DFT results

## monoclinic HfO2 (P21/c), Ca on Hf's site next to N on O's site, charge -2, spin 1/2, on the O site with 4 Hf at a mean 2.20 Å, about C1 symmetry, nucleus: O with 3 Hf at 2.11 to 2.16 Å and 1 Ca at 2.28 Å, 2.76 Å from the atom with the most spin
r2SCAN on HSE06 geometries results
remark: in a test radical the isotropic part was over 25% off the all-electron value
isotropic ¹⁷O hyperfine coupling a: -10.1 MHz
axial ¹⁷O hyperfine coupling b (A∥ = a + 2b): -4.20 MHz

## α-aluminum(III) oxide (R-3c), Mg-for-Al substitution next to a Cl-for-O substitution, charge +1, spin 1/2, about C1 symmetry, nucleus: O with 4 Al at 1.89 to 2.08 Å, 2.37 Å from the atom with the most spin
r2SCAN on HSE06 geometries results
remark: this charge is never the stable one; in a test radical the isotropic part was over 25% off the all-electron value
isotropic ¹⁷O hyperfine coupling a: -43.4 MHz
axial ¹⁷O hyperfine coupling b (A∥ = a + 2b): -43.1 MHz

## monoclinic zirconium(IV) oxide (P2_1/c), Ta-for-Zr substitution next to an Al-for-Zr substitution, charge -1, spin 1/2, about C1 symmetry, nucleus: O with 1 Ta at 2.02 Å and 2 Zr at 2.08 to 2.11 Å, 2.02 Å from the atom with the most spin
r2SCAN on HSE06 geometries results
remark: in a test radical the isotropic part was over 25% off the all-electron value
isotropic ¹⁷O hyperfine coupling a: 0.71 MHz
axial ¹⁷O hyperfine coupling b (A∥ = a + 2b): -3.90 MHz